Simulation summary

Au1 F6 Pd2 (C2/m, #12) by r²SCAN+rVV10 -> density-of-states mass m<sub>d</sub>* for holes 2.8 mₑ, hole effective density of states (Nv) at room temperature 1.2e+20 cm⁻³, splitting between the top valence band and the next same-spin band 0.31 eV
CrPSe2S2 (C2/m) by r²SCAN+rVV10 -> density-of-states mass m<sub>d</sub>* for holes 1.6 mₑ, hole effective density of states (Nv) at room temperature 4.8e+19 cm⁻³, splitting between the top valence band and the next same-spin band 0.07 eV
At1 S1 Sc1 (Pmmn, #59) by r²SCAN+rVV10 -> density-of-states mass m<sub>d</sub>* for holes 0.56 mₑ, hole effective density of states (Nv) at room temperature 1.1e+19 cm⁻³, energy separation between the two highest valence bands 0.48 eV
Mg3(TeO3)2Cl2 (C2/m) by r²SCAN+rVV10 -> density-of-states mass m<sub>d</sub>* for holes 10 mₑ, hole effective density of states (Nv) at room temperature 8.4e+20 cm⁻³, energy separation between the two highest valence bands 0.14 eV
I4 Li1 O12 Sc1 (P-1, #2) by r²SCAN+rVV10 -> density-of-states mass m<sub>d</sub>* for holes 5.1 mₑ, hole effective density of states (Nv) at room temperature 2.9e+20 cm⁻³, energy separation between the two highest valence bands 0.16 eV
Au2 S3 Si1 (Cmc2<sub>1</sub>, #36) by r²SCAN+rVV10 -> density-of-states mass m<sub>d</sub>* for holes 0.70 mₑ, hole effective density of states (Nv) at room temperature 1.5e+19 cm⁻³, energy separation between the two highest valence bands 0.67 eV
CaSnI4 (C2/m) by r²SCAN+rVV10 -> density-of-states mass m<sub>d</sub>* for holes 0.77 mₑ, hole effective density of states (Nv) at room temperature 1.7e+19 cm⁻³, energy separation between the two highest valence bands 1.07 eV
infinite-layer BaCuO<sub>2</sub> by hybrid DFT (HSE06) -> density-of-states mass m<sub>d</sub>* for holes 4.2 mₑ, hole effective density of states (Nv) at room temperature 2.2e+20 cm⁻³
molybdomenite (PbSeO<sub>3</sub>) by DFT (r2SCAN) -> density-of-states mass m<sub>d</sub>* for holes 2.8 mₑ, hole effective density of states (Nv) at room temperature 1.2e+20 cm⁻³, energy separation between the two highest valence bands 0.26 eV
Cu3 Mn1 O16 P4 (Pm, #6) by hybrid DFT (HSE06) -> density-of-states mass m<sub>d</sub>* for holes 3.2 mₑ, hole effective density of states (Nv) at room temperature 1.5e+20 cm⁻³
NaCuBr4 (P21/c) by r²SCAN+rVV10 -> density-of-states mass m<sub>d</sub>* for holes 3.9 mₑ, hole effective density of states (Nv) at room temperature 1.9e+20 cm⁻³, energy separation between the two highest valence bands 0.07 eV
I2 Nb1 S2 (C2/m, #12) by r²SCAN+rVV10 -> density-of-states mass m<sub>d</sub>* for holes 4.6 mₑ, hole effective density of states (Nv) at room temperature 2.5e+20 cm⁻³, energy separation between the two highest valence bands 0.42 eV
MnIrO6 (C2) by r²SCAN+rVV10 -> density-of-states mass m<sub>d</sub>* for holes 6.0 mₑ, hole effective density of states (Nv) at room temperature 3.7e+20 cm⁻³, splitting between the top valence band and the next same-spin band 0.00 eV
C<sub>12</sub>H<sub>14</sub>N<sub>4</sub>O<sub>4</sub>Zn (C2/c, #15) by r²SCAN+rVV10 -> density-of-states mass m<sub>d</sub>* for holes 12 mₑ, hole effective density of states (Nv) at room temperature 1e+21 cm⁻³, energy separation between the two highest valence bands 0.00 eV
Ba1 F12 Sb2 (P-1, #2) by r²SCAN+rVV10 -> density-of-states mass m<sub>d</sub>* for holes 23 mₑ, hole effective density of states (Nv) at room temperature 2.8e+21 cm⁻³, energy separation between the two highest valence bands 0.00 eV
PbSe3 (P21/m) by r²SCAN+rVV10 -> density-of-states mass m<sub>d</sub>* for holes 1.2 mₑ, hole effective density of states (Nv) at room temperature 3.3e+19 cm⁻³, energy separation between the two highest valence bands 0.41 eV
Cu1 I6 Np1 (C2/m, #12) by r²SCAN+rVV10 -> density-of-states mass m<sub>d</sub>* for holes 4.7 mₑ, hole effective density of states (Nv) at room temperature 2.6e+20 cm⁻³, splitting between the top valence band and the next same-spin band 0.00 eV
Li1 Pb1 S3 Sb1 (P2<sub>1</sub>/m, #11) by DFT (r2SCAN) -> density-of-states mass m<sub>d</sub>* for holes 0.85 mₑ, hole effective density of states (Nv) at room temperature 2e+19 cm⁻³, energy separation between the two highest valence bands 0.13 eV
Cl2 I4 Tl2 Zr1 (C2/m, #12) by r²SCAN+rVV10 -> density-of-states mass m<sub>d</sub>* for holes 1.8 mₑ, hole effective density of states (Nv) at room temperature 6.2e+19 cm⁻³, energy separation between the two highest valence bands 0.24 eV
H3 O6 V2 (P-1, #2) by r²SCAN+U -> density-of-states mass m<sub>d</sub>* for holes 8.6 mₑ, hole effective density of states (Nv) at room temperature 6.3e+20 cm⁻³, splitting between the top valence band and the next same-spin band 0.03 eV, separation of the valence-band edges of the two spin channels 0.07 eV
I2 Te2 U1 (C2/m, #12) by r²SCAN+rVV10 -> density-of-states mass m<sub>d</sub>* for holes 8.0 mₑ, hole effective density of states (Nv) at room temperature 5.7e+20 cm⁻³, splitting between the top valence band and the next same-spin band 0.00 eV
At1 Br1 Ga2 (C2/m, #12) by r²SCAN+rVV10 -> density-of-states mass m<sub>d</sub>* for holes 0.75 mₑ, hole effective density of states (Nv) at room temperature 1.6e+19 cm⁻³, energy separation between the two highest valence bands 0.38 eV
C<sub>34</sub>H<sub>28</sub>CaN<sub>2</sub>O<sub>8</sub>P<sub>2</sub> (C2, #5) by r²SCAN+rVV10 -> density-of-states mass m<sub>d</sub>* for holes 9.9 mₑ, hole effective density of states (Nv) at room temperature 7.8e+20 cm⁻³, energy separation between the two highest valence bands 0.11 eV
Ag1 P2 S6 V1 (P2/c, #13) by r²SCAN+rVV10 -> density-of-states mass m<sub>d</sub>* for holes 3.6 mₑ, hole effective density of states (Nv) at room temperature 1.7e+20 cm⁻³, splitting between the top valence band and the next same-spin band 0.04 eV